Computed values

C10H8FNO2S [P-1, triclinic] by r2SCAN+rVV10 => hole mass (along a) 7.9 m_e
C14H12Cl2F3NO5 [P1] by r2SCAN+rVV10 => mean Bader charge (C) 0.59 e, mean Bader charge (H) 0.11 e, mean Bader charge (O) -1.18 e, mean Bader charge (N) -1.30 e, mean Bader charge (Cl) -0.21 e, mean Bader charge (F) -0.68 e
Y4MnSe7 [Cm, monoclinic] by r2SCAN+rVV10 => volume 24.8 Å³ per atom
Ba2PtIn2 [C2/m] by r²SCAN => calculated band gap 0.00 eV
LaNi2Cu [R-3m, rhombohedral] by r²SCAN => width of hyperbolic range 0.00 eV, mean interband ε2 from 800 to 2500 nm 40
TcC4H6S4 [C2/m] by r2SCAN+rVV10 => bulk over shear modulus 2.28, longitudinal sound speed 3.03 km/s, transverse sound speed 1.59 km/s, mean sound speed 1.78 km/s, Debye temperature 226 K, minimum lattice thermal conductivity 0.63 W/(m K)
La2ZnAl3 [Fmmm, orthorhombic] by r²SCAN => plasma frequency 3.05 eV, rms Fermi velocity 3.73 ×10⁵ m/s, resistivity times mean free path 21.8 ×10⁻¹⁶ Ω m², lowest plasma frequency 2.99 eV, highest plasma frequency 3.16 eV, resistivity times mean free path along best axis 20.2 ×10⁻¹⁶ Ω m²
LaMg2Ge2 [I4/mmm] by r²SCAN => resistivity times mean free path along worst axis 26.8 ×10⁻¹⁶ Ω m²
Y2NiAu [P21/m] by r²SCAN => field gradient Vzz (Ni) -2.34 ×10²¹ V/m², field gradient's asymmetry (Ni) 0.63, quadrupole coupling size (Ni) 9.16 MHz, highest NQR line (Ni) 4.87 MHz
LiAgPuBr6 [P-31c, trigonal] by r2SCAN+rVV10 => nearest neighbours (Li–Br) 2.73 Å, nearest neighbours (Pu–Br) 2.76 Å, nearest neighbours (Ag–Br) 2.84 Å
YNiGa [P-62m, hexagonal] by r²SCAN => resistivity times mean free path along worst axis 16.9 ×10⁻¹⁶ Ω m²
RhSe [R3m, rhombohedral] by r²SCAN => shear modulus 52.2 GPa, Young's modulus 138 GPa, Poisson ratio 0.32, density 8.43 g/cm³, hydrostatic bulk modulus 126 GPa, universal anisotropy index 0.32
VO3 [C2/m, monoclinic] by r2SCAN+rVV10 => shear modulus 20.5 GPa, Young's modulus 52.2 GPa, Poisson ratio 0.28, density 3.02 g/cm³, hydrostatic bulk modulus 12.6 GPa, universal anisotropy index 12
Ba6Pd2Pt [Pnnm, orthorhombic] by r²SCAN => states at the Fermi level per eV per atom of its element (Ba 5d) 0.42, states at the Fermi level per eV per atom of its element (Pd 4d) 0.027, states at the Fermi level per eV per atom of its element (Pt 5d) 0.033
Sc5Rh6In [Cmmm, orthorhombic] by r²SCAN => shear modulus 67.4 GPa, Young's modulus 177 GPa, Poisson ratio 0.31, density 8.05 g/cm³, hydrostatic bulk modulus 155 GPa, universal anisotropy index 0.00
RuMo2Se4 [P-1, triclinic] by r²SCAN => bulk modulus 48 GPa
Hf3AgN [Cmcm] by r²SCAN => plasma frequency 3.31 eV, rms Fermi velocity 3.38 ×10⁵ m/s, resistivity times mean free path 16.5 ×10⁻¹⁶ Ω m², lowest plasma frequency 2.57 eV, highest plasma frequency 4.29 eV, resistivity times mean free path along best axis 10.8 ×10⁻¹⁶ Ω m²
Mo [Pm-3n] by r²SCAN => interband ε2 (0.5 eV) 122, interband ε2 (0.75 eV) 93, interband ε2 (1 eV) 71, interband ε2 (1.25 eV) 61, interband ε2 (1.5 eV) 56, interband ε2 (2 eV) 40
CaNb4O6 [P4/mmm, tetragonal] by r²SCAN => resistivity times mean free path along worst axis 23.4 ×10⁻¹⁶ Ω m²
Eu3InO [Pm-3m, cubic] by r2SCAN+rVV10 => reflectance (450 nm) 43 %, reflectance (550 nm) 47 %, reflectance (633 nm) 41 %, reflectance (650 nm) 40 %
AcAgTeSe [R-3m] by HSE06 => calculated least direct gap 2.04 eV, calculated band gap with spin-orbit coupling 1.75 eV, calculated least direct gap with spin-orbit coupling 1.78 eV
C2H6O6S2Zn [Cc, monoclinic] by r2SCAN+rVV10 => elastic constant (C11) 42.4 GPa, elastic constant (C12) 5.5 GPa, elastic constant (C13) 6.7 GPa, elastic constant (C22) 44.3 GPa, elastic constant (C23) 14.0 GPa, elastic constant (C33) 29.0 GPa
Pd5Au2Ga [I4/mmm, tetragonal] by r²SCAN => bulk modulus 172 GPa
potassium aluminium hydride [Pnma, orthorhombic] by r²SCAN => formation energy -0.27 eV per atom; vs measured: formation enthalpy -183.7 kJ/mol (single crystal, 298 K)
K3NpZr2Te6 [P-1] by r2SCAN+rVV10 => states at the Fermi level 0.30 per eV per atom
Pd2Pt8Zn [C2/m, monoclinic] by r²SCAN => formation energy -0.16 eV per atom
Y2RuPt3Al4 [P-4m2, tetragonal] by r²SCAN => colour CIELAB (L*) 79, colour CIELAB (a*) 1, colour CIELAB (b*) 1, colour CIELAB (C*) 1
CeFe4Sb12 skutterudite by r²SCAN => calculated whole band gap of the insulating spin 0.57 eV
BaZnP [C2/m] by HSE06 => calculated band gap 0.08 eV
Ba3Zn2Sb4 [C2/m] by r2SCAN+rVV10 => electrons per atom (filled shells, Sb 5p) 4.5, band centre from the Fermi level (filled shells, Sb 5p) -2.10 eV
Y2Zr3Si4 [P21/c] by r²SCAN => interband ε2 (0.5 eV) 63, interband ε2 (0.75 eV) 39, interband ε2 (1 eV) 23, interband ε2 (1.25 eV) 15, interband ε2 (1.5 eV) 16, interband ε2 (2 eV) 16
Mo2Zn9Al3 [P-3m1, trigonal] by r²SCAN => nearest neighbours (Mo–Al) 2.62 Å, nearest neighbours (Zn–Zn) 2.62 Å